formula	symmetry	case	functional	remark	E$_{form}$ [eV per atom]	measured
TiCoIrAl	Pmmm	-	MACE-MPA-0 (machine-learned potential)	-	-0.72	-
Li$_6$NBr$_3$	I4/m	input structure in space group I4/m	DFT (PBE)	-	-1.13	-
MnFePt6	I4/mmm	-	MACE-MPA-0 (machine-learned potential)	-	-0.29	-
Cd$_2$Hg$_2$S$_3$Se	P3m1	-	rev-vdW-DF2	-	-0.46	-
ZrPtP$_2$Cl$_2$	P2/m	-	r2SCAN meta-GGA	-	-0.60	-
ordered Pd$_2$Si$_{0.5}$Ge$_{0.5}$	P-6m2	-	RPBE	-	-0.42	-
β-V$_2$H	C2/m	-	DFT (PBE)	-	-0.15	-
SnZrTi2O8	Pmm2	-	SevenNet-0 (machine-learned potential)	-	-2.66	-
CdHgS2	R3m	-	DFT (PBE)	doubtful: it includes the strain energy of another functional's geometry	-0.46	-
SnSi$_3$C$_2$Ge$_2$	Cm	-	DFT (PBEsol)	doubtful: it includes the strain energy of another functional's geometry	0.19	-
PtCu$_5$ intermetallic	C2/m	-	r2SCAN meta-GGA	doubtful: it includes the strain energy of another functional's geometry	-0.08	-
potassium strontium iron arsenide (KSrFe$_4$As$_4$)	C2/m	-	rSCAN	doubtful: it includes the strain energy of another functional's geometry	-0.29	-
TiZrO4	P-4m2	-	SevenNet-0 (machine-learned potential)	-	-3.09	TiZrO4 (Pbcn): formation enthalpy = -2024.1 kJ/mol (298 K)
Mg3PdCu8	P-4m2	-	DFT (PBEsol)	-	-0.16	-
copper manganese oxide (CuMn$_4$O$_8$)	R-3m	-	DFT (PBEsol)	-	-1.54	-
ordered CsCl$_{0.5}$Br$_{0.5}$	Fm-3m	-	SevenNet-l3i5 (machine-learned potential)	-	-1.88	-
zinc tin oxide (ZnSnO$_2$)	P4mm	-	DFT-LDA	-	-1.37	-
tungsten rhenium oxide (WRe$_3$O$_{12}$)	Pmm2	-	DFT (PBEsol)	doubtful: it includes the strain energy of another functional's geometry	-1.66	-
NiAs-type TiAs	-	initial structure: NiAs type	DFT-LDA	doubtful: it includes the strain energy of another functional's geometry	-0.97	-
NaCuSn intermetallic	P6$_3$/mmc	-	RPBE	doubtful: it includes the strain energy of another functional's geometry	0.00	-
PdCoGaAl intermetallic	P4mm	-	LAK	doubtful: it includes the strain energy of another functional's geometry	-0.43	-
CsNa2NiF5	P4/mbm	-	PBE+U	-	-2.55	-
Ga3B3N4P2	P3m1	-	MACE-MPA-0 (machine-learned potential)	doubtful: it includes the strain energy of another functional's geometry	0.12	-
FeCo$_2$Ni intermetallic	Pmmm	-	PET-OMat-S (machine-learned potential)	-	0.02	-
ordered Ta$_{0.2}$Nb$_{0.8}$P	C2/m	-	optB88-vdW	-	-0.62	-
TiP	P63/mmc	-	DFT (PBE)	-	-1.21	formation enthalpy = -283 kJ/mol (hexagonal, 298 K)
lead tin magnesium sulfide (PbSnMgS$_3$)	I4mm	-	DFT (PBEsol)	-	-0.77	-
tetragonal Ge2HfNbO6	No. 123	-	DFT (PBE)	-	-1.96	-
Hf$_4$SSe$_6$Te	Pm	-	PET-MAD-S 1.6+D3(BJ) (machine-learned potential)	-	-1.52	-
gold selenide (Au$_2$Se$_3$)	Fdd2	-	DFT (PBEsol)	-	0.01	-
ordered GaSe$_{0.5}$S$_{0.5}$	P-3m1	-	vdW-DF	doubtful: it includes the strain energy of another functional's geometry	-0.65	-
ZrCo6Ge6	P6/mmm	-	MACE-MPA-0 (machine-learned potential)	-	-0.34	-